Calculated properties

* supported Mg_6 cluster on bare InP(110), most stable configuration found, no reaction with the surface: DFT-PBEsol (remark: the same calculation in r2SCAN+rVV10 missed its lab check; a larger cell may hold a lower, longer shape; rests on an intact structure that is metastable against reacting with the surface; the flat form isn't level) energy required to break up into separate 4- and 2-atom clusters on the surface 1.19 eV
* OH-terminated α-cristobalite SiO2(101) with 4.9 single Si-OH groups per nm², band of the antisymmetric deformation of CH3 bonded to N (2 modes per cell) at the reacting site after the step O-HfCl3* + MeNH2 → O-HfCl2(NHMe)* + HCl (earlier: HfCl4 binds at O-H and loses Cl as HCl), 1.6 nm² supercell: DFT-PBEsol (remark: such values missed their lab check in r2SCAN+rVV10; another conformer than in r2SCAN+rVV10; the product may have lower forms) harmonic band position averaged over modes with intensities as weights 1426 cm^-1
* amorphous HfO2 with 6.7 F per nm², Xe atom (no bond to the surface) of reacted XeF2 (split into Xe (with no bond to the surface) and 2 × F (on Hf)), coverage 0.84 per nm²: r2SCAN+rVV10 (remark: one small patch, and a learned potential made the glass; the surface is metastable, as it has a lower form; other products may be lower) vertical distance above the highest heavy atom of the adsorbate-free surface 0.0 angstrom
* reaction AlH3(N(CH3)3)* → AlH3* + N(CH3)3* on Al/Sc-terminated Al3Sc(111) precovered with 2.5 (MeCp) per nm², 2.03 nm² surface supercell: rev-vdW-DF2 (remark: the surface itself rearranges; the layer rearranges into a higher form than its reference, and a lower one may exist; may include a further rebuilding of the surface) stretched Al-N bond length in the TS geometry (bond breaking) 2.83 angstrom, magnitude of the imaginary vibrational wavenumber at the saddle point, slab kept rigid 37 cm^-1, net adsorbate charge at the transition state from Bader analysis -0.48 e, ΔZPE‡ (forward) -0.06 eV
* the reaction C2H2* → CHC* + H* on Ru/Si-terminated CsCl-type RuSi(110) precovered with 14.4 Si per nm², 0.97 nm² cell: rev-vdW-DF2 (remark: not checked against measurements; the surface itself rearranges; an adsorbed state may be short-lived) reaction energy with each species adsorbed separately 0.76 eV
* 4H-SiC (space group P63mc, no. 186), complex formed by magnesium incorporated on the silicon sublattice and nitrogen incorporated on the carbon sublattice (Mg_Si–N_C), 4H polytype, charge +1, spin 1, on the hexagonal site of C and the quasi-cubic site of Si, about Cs symmetry, nucleus: Mg with 1 N at 2.04 Å and 3 C at 2.13 to 2.14 Å, part of the defect, 2.13 Å from the atom with the most spin: DD-PBE0 on HSE06 geometries (remark: the isotropic part lacks core polarization) A_iso(²⁵Mg) 8.65 MHz, anisotropic ²⁵Mg hyperfine coupling constant b (A∥ = a + 2b) 1.63 MHz
* Si dangling bond back-bonded to three O atoms near the interface of SiO2 on Si0.5Ge0.5(001) strained to Si, 3.6 Å into the amorphous SiO2 from interface 2, total charge 0, reaction: Si-H + H′2 → Si-H′ + HH′: DFT-r2SCAN (remark: one path at one site in one model; an end point may not be fully relaxed; the path dips below its end; only H's modes are counted; the same calculation in HSE06 missed its lab check) vibrational zero-point term in the forward activation barrier for ¹H -0.016 eV, ΔE_ZPE‡ (forward, D) -0.011 eV, ΔZPE of the reverse barrier with hydrogen 0.030 eV, zero-point shift of the backward barrier, ²H 0.021 eV, zero-point energy contribution to ΔE of reaction, with hydrogen -0.046 eV, ZPE correction to ΔE_rxn with D in place of H -0.033 eV
* protonolysis reaction BBr(OCH3)2(g) + CH3OH(g) → B(OCH3)3(g) + HBr(g): PBE0-D3(BJ)//ωB97X-D3(BJ) (remark: the same calculation in ωB97M-V missed its lab check on activation energies) activation enthalpy ΔH‡ at 298 K for the singlet pathway from isolated reactants 1.4 kJ/mol
* fluorinated α-Al2O3(0001), with 10.2 F per nm², reaction Al(NH2)3* → Al vacancy + Al(NH2)3(g) at a top Al atom (originally bonded to 3 F and 3 O), in a rebuilt form of the surface, 1.37 nm² cell: ωB97M-V//r2SCAN+rVV10 (remark: not checked against measurements; the surface has many rebuilt forms, and lower ones may exist) energy cost of releasing the etch product from the surface into the gas phase 6.61 eV
* ordered Mg0.5Zn0.5O (space group Pmc21, no. 26), phosphorus interstitial (P_i), ordered alloy: DFT-r2SCAN (remark: this charge state isn't settled) Bader charge of the P atom in charge state +5 3.88 e, Bader charge of the P atom in charge state +3 2.29 e, Bader charge of the P atom in charge state +1 1.15 e, Bader charge of the P atom in charge state 0 0.37 e, Bader charge of the P atom in charge state -1 -0.27 e
* bixbyite In2O3 (space group Ia-3), interstitial H next to interstitial O, net spin 1 μB at charge 0 and 0 μB at charge -1: HISS (remark: one charge is never the lowest (negative U); this method missed its lab check) transition level ε(-1/0) measured from the VBM 2.08 eV, transition level ε(-1/0) measured down from the CBM 1.47 eV
* rutile GeO2, technetium incorporated on the germanium sublattice (Tc_Ge), overall spin moment 2 μB when the defect charge is +1, 3 μB when it is 0: DD-r2SCAN (remark: such values missed their lab check) Eem^vert (e⁻ capture, initial q = +1) 2.45 eV, vertical absorption energy for exciting an electron from the defect at charge 0 to the conduction band 4.30 eV, vertical luminescence energy for valence-band hole capture, initial defect charge 0 0.70 eV, vertical photoionisation energy for hole release from charge state +1 2.55 eV